Calculated properties

Calculations on TmAgSi (P6̄2m) with r2SCAN yield an imaginary part of the interband dielectric function at 3 eV of 20 and an imaginary part of the interband dielectric function at 5 eV of 7.9.